## TiAl2GaO6 in R3
PBE results
remark: doubtful: it includes the strain energy of another functional's geometry
energy relative to the composition-weighted average of TiAl3O6 and TiGa3O6 in their R3 forms: 11.35 meV per atom